According to r2SCAN+SOC, orthorhombic ordered LaPtSb0.25P0.75 (space group Imm2) (cell parameters taken from La4Pt4SbAs3) has a density of states within about 0.4 eV of the Fermi level of 0.329 states/eV per atom.
According to r2SCAN, cubic ScAu4Sn (space group F-43m) has a density of states within about 0.4 eV of the Fermi level of 0.559 states/eV per atom and a highest zone-centre vibration of the computed cell of 218.1 cm⁻¹.
At the PBEsol level, cubic Ba6In2ON (space group Fm-3m) shows a density of states within about 0.4 eV of the Fermi level of 0.830 states/eV per atom, a shear modulus (Hill average) of 17.23 GPa, a Young's modulus (Hill average) of 44.50 GPa, a highest zone-centre vibration of the computed cell of 288.0 cm⁻¹, a Poisson's ratio (Hill average) of 0.291 and a longitudinal speed of sound in a polycrystal of 3.248 km/s.
At the PBEsol level, triclinic Ga6N2P2SbAs (space group P1) (cell parameters taken from Al6N2P2SbAs) shows a density of states within about 0.4 eV of the Fermi level of 0.079 states/eV per atom.
At the r2SCAN level, tetragonal ordered ZrTaSe0.75S0.25 (space group I4mm) (cell parameters taken from Ti4Ta4Se3S) shows a density of states within about 0.4 eV of the Fermi level of 0.457 states/eV per atom.
According to PBEsol, cubic Cu3Sn (space group Pm-3m) has a density of states within about 0.4 eV of the Fermi level of 0.295 states/eV per atom and a highest zone-centre vibration of the computed cell of 221.8 cm⁻¹.
According to r2SCAN, triclinic Sr2MgAlIn2 (space group P1) has a density of states within about 0.4 eV of the Fermi level of 0.394 states/eV per atom.
According to LDA, rhombohedral MgGe2 (space group R-3m) has a density of states within about 0.4 eV of the Fermi level of 0.267 states/eV per atom.